MACE-MPA-0 (machine-learned potential) gives ScRe<sub>5</sub> (C2/m, no. 12) a min. optical phonon freq. at Γ (imag. as negative) of 44.61 cm^-1.

MACE-MPA-0 (machine-learned potential) predicts that Co<sub>4</sub>Cu<sub>3</sub> (I4/mmm, no. 139) has a min. optical phonon freq. at Γ (imag. as negative) of 81.36 cm^-1.

PET-OMat-S (machine-learned potential) predicts that Ti<sub>2</sub>WRu<sub>3</sub>Si<sub>3</sub> (Amm2, no. 38) has a min. optical phonon freq. at Γ (imag. as negative) of 67.90 cm^-1.

BEEF-vdW gives V<sub>3</sub>NiN (Pm-3m, no. 221) a min. optical phonon freq. at Γ (imag. as negative) of 152.4 cm^-1.

MACE-MPA-0 (machine-learned potential) predicts that BaAu<sub>5</sub> (P6/mmm, no. 191) has a min. optical phonon freq. at Γ (imag. as negative) of 21.62 cm^-1.

rVV10 predicts that C<sub>12</sub>H<sub>12</sub>S<sub>4</sub> (P2<sub>1</sub>/c, no. 14) has a min. optical phonon freq. at Γ (imag. as negative) of 17.52 cm^-1.

SevenNet-l3i5+D3(BJ) (machine-learned potential) gives ordered RbMg<sub>0.5</sub>Cd<sub>0.5</sub>F<sub>3</sub> (Fm-3m, no. 225) a min. optical phonon freq. at Γ (imag. as negative) of 68.48 cm^-1.

PET-MAD-S 1.6+D3(BJ) (machine-learned potential) gives Rb<sub>2</sub>Li<sub>2</sub>ZrTe<sub>4</sub> (C222, no. 21) a min. optical phonon freq. at Γ (imag. as negative) of 38.94 cm^-1.

SevenNet-0 (machine-learned potential) predicts that CuCNSe (P6<sub>3</sub>mc, no. 186) has a min. optical phonon freq. at Γ (imag. as negative) of 20.62 cm^-1.

PET-OMat-S (machine-learned potential) gives LuPtC2 (P4/nmm) a min. optical phonon freq. at Γ (imag. as negative) of -147.6 cm^-1.

PBEsol predicts that CoPd<sub>2</sub>Zn (P4mm, no. 99) has a min. optical phonon freq. at Γ (imag. as negative) of 115.2 cm^-1.

LDA predicts that Co1 Mn1 Nb1 Si2 (I-4m2) (remark: not the ground state; doubtful) has a min. optical phonon freq. at Γ (imag. as negative) of 141.9 cm^-1.

PBEsol predicts that RbKNaAs (P63mc) has a min. optical phonon freq. at Γ (imag. as negative) of 45.39 cm^-1, a threshold energy for strong absorption (10 per micrometer) of 1.636 eV, a reflectivity at 589 nm of 37.63 %, a real part of the complex refractive index at 589 nm of 2.674, a k at 589 nm of 1.911 and a real part of the complex refractive index at 193 nm of 0.931.

PBEsol gives Cs2LiNF6 (Fm-3m) a min. optical phonon freq. at Γ (imag. as negative) of -341.7 cm^-1.

MACE-MPA-0 (machine-learned potential) predicts that Mn<sub>6</sub>ZnGeN<sub>2</sub> (P4/mmm, no. 123) has a min. optical phonon freq. at Γ (imag. as negative) of 99.30 cm^-1.

LDA gives C<sub>24</sub>H<sub>12</sub>B<sub>2</sub>N<sub>4</sub>S<sub>4</sub> (P-1, no. 2) (at a pressure of 2 GPa) a min. optical phonon freq. at Γ (imag. as negative) of 43.93 cm^-1.

r²SCAN predicts that Ba<sub>2</sub>SbTaO<sub>6</sub> (R-3, no. 148) (at a pressure of 6 GPa) has a min. optical phonon freq. at Γ (imag. as negative) of -33.90 cm^-1.

PET-OMAD-S (machine-learned potential) predicts that RbBeSb (P6<sub>3</sub>/mmc, no. 194) has a min. optical phonon freq. at Γ (imag. as negative) of 45.78 cm^-1.

PBEsol predicts that MgMnAu<sub>2</sub> (Fm-3m, no. 225) has a min. optical phonon freq. at Γ (imag. as negative) of 77.23 cm^-1.

GFN1-xTB (tight binding) predicts that NbWS<sub>3</sub>Se (P3m1, no. 156) (remark: doubtful: it relaxed to a cell whose proportions differ from the given one's by over 8%) has a min. optical phonon freq. at Γ (imag. as negative) of -27.93 cm^-1.

GFN1-xTB (tight binding) gives ordered Sn<sub>0.5</sub>Ge<sub>0.5</sub>C<sub>5</sub> (P3m1, no. 156) a min. optical phonon freq. at Γ (imag. as negative) of 35.32 cm^-1.

r²SCAN predicts that ordered Ga<sub>0.5</sub>Al<sub>0.5</sub>P<sub>0.5</sub>Sb<sub>0.5</sub> (P3m1, no. 156) ([0001]–[11-20] shear strain: +1.12%) has a min. optical phonon freq. at Γ (imag. as negative) of 58.46 cm^-1.

PET-OMAD-S+D3(BJ) (machine-learned potential) predicts that C<sub>6</sub>H<sub>4</sub>N<sub>2</sub>Se (P2<sub>1</sub>/c, no. 14) has a min. optical phonon freq. at Γ (imag. as negative) of 36.19 cm^-1.

EAM (force field) gives Pd<sub>2</sub>AgCu<sub>3</sub> (Fddd, no. 70) a min. optical phonon freq. at Γ (imag. as negative) of 43.47 cm^-1.

PBEsol gives ordered Cs<sub>2</sub>Mg<sub>0.5</sub>Cd<sub>0.5</sub>Si (C2/m, no. 12) a min. optical phonon freq. at Γ (imag. as negative) of 35.98 cm^-1.

MACE-MPA-0 (machine-learned potential) predicts that Co<sub>2</sub>NiSn (P4/mmm, no. 123) (remark: doubtful: it relaxed to a cell whose proportions differ from the given one's by over 8%) has a min. optical phonon freq. at Γ (imag. as negative) of 102.2 cm^-1.

r²SCAN predicts that Ag<sub>2</sub>HgSiSeTe<sub>3</sub> (Cm, no. 8) has a min. optical phonon freq. at Γ (imag. as negative) of 22.18 cm^-1.

PET-OMat-S (machine-learned potential) gives PtCo<sub>4</sub>Ni<sub>3</sub> (P3m1, no. 156) a min. optical phonon freq. at Γ (imag. as negative) of 44.03 cm^-1.

SevenNet-l3i5 (machine-learned potential) gives HfV<sub>2</sub>N (Cmmm, no. 65) a min. optical phonon freq. at Γ (imag. as negative) of 75.22 cm^-1.

SevenNet-0 (machine-learned potential) predicts that Ni<sub>6</sub>Se (R-3m, no. 166) has a min. optical phonon freq. at Γ (imag. as negative) of 54.92 cm^-1.

PBEsol gives CeGd<sub>2</sub>In<sub>3</sub> (P4/mmm, no. 123) a min. optical phonon freq. at Γ (imag. as negative) of 58.44 cm^-1.

MACE-MPA-0 (machine-learned potential) predicts that Au<sub>3</sub>Sn (Pmmn, no. 59) has a min. optical phonon freq. at Γ (imag. as negative) of 15.94 cm^-1.